Simulation summary

formula	case	method	Ru-C distance (reacting bond in the first reactant) [Å]	Ru-C Mayer bond order (reacting bond in the first reactant)	Hirshfeld charge on the Ru in the first reactant [e]	Si-Si distance (reacting bond in the second reactant) [Å]	Si-Si Mayer bond order (reacting bond in the second reactant)	Hirshfeld charge on the Si at the reaction site in the second reactant [e]
the gas-phase reaction Ru(cyclo[CHCHCHCHN])(EtCp) + Si(OH)3(Si(OH)3) → Ru(cyclo[CHCHCHCHN])(Si(OH)3) + Si(OH)3(cyclo[C(CH2CH3)CHCHCHCH])	second reactant: a molecular model of an oxygen vacancy, which is an Si-Si bond; surface modeled: silica	ωB97X-D3(BJ)	2.16	2.51	0.31	2.32	0.88	0.42